Simulation summary

- β-dichromium nitride(10-10) slab, 8.2 Å film: PBEsol+DMFT largest paramagnetic-state d-shell local moment at long times 0.465 Bohr magnetons, largest instantaneous d-shell magnetic moment 2.090 Bohr magnetons, quasiparticle mass enhancement 1/Z 1.533